DFT results

amorphous form of InGaZnO<sub>4</sub>, O atom (bonded to 3 In and 1 Ga; 3.75 Å from the defect) at an O vacancy (charge +2; the missing O was bonded to 2 In, 1 Ga and 1 Zn; nearest metals Ga at 2.2 Å, Zn at 2.4 Å, In at 2.4 Å, In at 3.0 Å and Zn at 3.4 Å) by r2SCAN meta-GGA (remark: such values missed their lab check; a learned potential made the glass) => ¹⁷O NMR quadrupolar coupling parameter C_Q -2.65 MHz, asymmetry parameter of the nuclear quadrupole interaction 0.70